First-principles data

hydroxylated monoclinic ZrO2(-111), with 4.5 bridging OH per nm², surface O atom (bonded to 3 Zr, and to Si of the adsorbate; 0.8 Å below the adsorbate-free surface's top heavy atom) beside intact adsorbed SiH3(NiPr2), coverage 0.75 per nm² | r²SCAN+rVV10 (remark: a bond of the surface opens) | distance from O to its nearest bonded Zr neighbour: 2.21 angstrom | maximum bond distance r_max(O–Zr): 2.37 angstrom | O(surface)-Si(adsorbate) bond distance: 1.81 angstrom